Calculated properties

Within rev-vdW-DF2, AlH(N(CH3)2) adsorbed on Al/Ir-terminated IrAl(110) (remark: a bond is so stretched that an adsorbate may be little more than its pieces) is found to have a net atoms-in-molecules (AIM) charge of the adsorbate of 1.08 e, a change in work function due to adsorption of one adsorbate per 1.02 nm² of -0.65 eV and an upper end of the adsorbate's harmonic vibrational spectrum of 2993 1/cm.
SiH3N(CH3)2 adsorbed on Co/Si-terminated CoSi(100) precovered with 1.3 iPr-amd per nm² (1.56 nm² cell, iPr-amd: N,N'-diisopropylacetamidinate) was studied in rev-vdW-DF2 (remark: it may split as it lands), where its net atoms-in-molecules (AIM) charge of the adsorbate equals -0.22 e, its work-function difference between the surface with and without the adsorbate equals -0.20 eV and its upper end of the adsorbate's harmonic vibrational spectrum equals 3006 1/cm.
SiH3(NiPr2) adsorbed on amorphous HfO2 with 6.7 OH per nm² (coverage 0.84 per nm², intact) was studied in r2SCAN+rVV10 (remark: one small patch, and a learned potential made the glass), where its net QTAIM charge of the adsorbate equals 0.02 e and its shift in the local vacuum level above the surface upon adsorption equals -0.35 eV.
Sn(NMe2)4 adsorbed on TiN(111), with a full layer of O in the places of the next N, and H on one O in three (intact molecule, surface coverage 1.08 nm^-2) was studied in r2SCAN+rVV10 (remark: an idealized termination; at best metastable, as a reacted form is lower in r2SCAN+rVV10), where its net QTAIM charge of the adsorbate equals 0.01 e and its ΔΦ_ads equals 0.05 eV.
Within rev-vdW-DF2, TiI adsorbed on Si-terminated C49-TiSi2(021) (axes a < c < b) is found to have a net atoms-in-molecules (AIM) charge of the adsorbate of 0.65 e, a change in work function due to adsorption of one adsorbate per 1.36 nm² of 0.19 eV and an upper end of the adsorbate's harmonic vibrational spectrum of 312 1/cm.
Mo(cyclo[CCHCHCHCH])Cp adsorbed on Si-terminated Mo5Si3(110) was studied in rev-vdW-DF2, where its net atoms-in-molecules (AIM) charge of the adsorbate equals -0.06 e, its change in work function due to adsorption of one adsorbate per 1.68 nm² equals -1.18 eV and its upper end of the adsorbate's harmonic vibrational spectrum equals 3160 1/cm.
Within rev-vdW-DF2, cyclo[CCHCHCHCH] adsorbed on Ni/Si-terminated NiSi(010) (axes b < a < c) is found to have a net atoms-in-molecules (AIM) charge of the adsorbate of -1.23 e, a change in work function due to adsorption of one adsorbate per 1.16 nm² of -0.45 eV and an upper end of the adsorbate's harmonic vibrational spectrum of 3136 1/cm.
Within r2SCAN+rVV10, SF6 adsorbed on Ir(111), with a quarter layer of O in fcc hollows (2×2) (coverage 0.98 per nm², intact) is found to have a net QTAIM charge of the adsorbate of -0.03 e and a ΔΦ_ads of -0.16 eV.
Ti(CH₃CH(CH₂)CH₃)(CH₃)Cl₂ adsorbed on a (110)-oriented, aluminum-terminated Al₃Ti substrate was studied in rev-vdW-DF2, where its net atoms-in-molecules (AIM) charge of the adsorbate equals -1.76 e, its change in work function due to adsorption of one adsorbate per 1.4 nm² equals -0.14 eV and its upper end of the adsorbate's harmonic vibrational spectrum equals 3001 1/cm.
Within r2SCAN+rVV10, clean alpha-phase MoO₃(010) substrate after RuO₄ adsorption (intact molecule, surface coverage 0.77 nm^-2) is found to have a net QTAIM charge of the adsorbate of 0.00 e and a shift in the local vacuum level above the surface upon adsorption of -0.07 eV.
Within r2SCAN+rVV10, the N adatom on AlN(0001) with 3/4 of the top-layer Al atoms capped by NH₂ and 1/4 by NH₃ (surface coverage 1.00 /nm²) (remark: the slab has an unscreened polarization field; at best metastable, as a reacted form is lower in r2SCAN+rVV10) is found to have a net QTAIM charge of the adsorbate of -0.56 e, a shift in the local vacuum level above the surface upon adsorption of 0.72 eV and an unsigned net spin moment of the adsorbate by Hirshfeld population analysis of 0.79 μB.
RhH(PF3)4 adsorbed on Rh(111) precovered with 5.1 P per nm² (1.57 nm² cell) was studied in rev-vdW-DF2, where its net atoms-in-molecules (AIM) charge of the adsorbate equals -0.08 e, its work-function difference between the surface with and without the adsorbate equals -0.01 eV and its upper end of the adsorbate's harmonic vibrational spectrum equals 1976 1/cm.